Computed values

Calculations on CdSiBr6 [R-3] with GGA-PBEsol yield a Debye temperature from elastic constants of 189.8 K.
With r²SCAN, we obtain for InGaPBi [P2221] a density ρ of 6.182 g/cm3, a ⟨d_NN⟩ of 2.559 Å, an a-axis lattice constant of 6.115 Å, a b-axis lattice constant of 6.155 Å, a c-axis length of 6.059 Å and an average nearest-neighbor distance at the 4-coordinate Bi site of 2.770 Å.
Calculations on ZrCu2Te3 [C2/m] (pressure: 4 GPa) with r²SCAN yield a lowest zone-center optical phonon frequency (negative if imaginary) of 43.29 cm⁻¹.
With SG4, we obtain for GaIn2Ni3Ti3 [Amm2] a mean atomic volume of 15 Å³ per atom.
With r²SCAN, we obtain for SnLiNaO3 [C2] (remark: doubtful) a directional harmonic mean hole mass ⟨1/m_h*⟩⁻¹ of 2.778 m_0.
With r2SCAN+D3(BJ), we obtain for orthorhombic silicon(IV) sulfide [Ibam] (-1% axial strain in the [100] direction) a lowest zone-center optical phonon frequency (negative if imaginary) of 84.80 cm⁻¹.
With PET-MAD-S 1.6 (machine-learned potential), we obtain for TiMoSi2 [C2/m] a mean atomic volume of 14 Å³ per atom.
With GGA-PBEsol, we obtain for Pd7In [I4/mmm] (+2% uniaxial strain along [100]) a lowest zone-center optical phonon frequency (negative if imaginary) of 95.84 cm⁻¹.
Calculations on L21 AlTiZr2 with PET-OMat-S (machine-learned potential) yield a lowest zone-center optical phonon frequency (negative if imaginary) of 146.6 cm⁻¹.
With MACE-MPA-0 (machine-learned potential), we obtain for Al3P2As [I-4m2] a C44 of 58.04 GPa, a ν_H of 0.304, a hardness (Vickers, empirical estimate) of 6.349 GPa, a longitudinal sound speed in the polycrystalline material of 7.300 km s⁻¹, a transverse wave speed c_T in a polycrystalline solid of 3.872 km s⁻¹ and a Debye temperature from elastic constants of 463.4 K.
With vdW-DF, we obtain for TiAgLiMgSe4 [I-4] a heat of formation of -1.0 eV atom⁻¹.
Calculations on Ga5AlN4P2 [P3m1] with GGA-PBEsol yield a mean atomic volume of 14 Å³ per atom.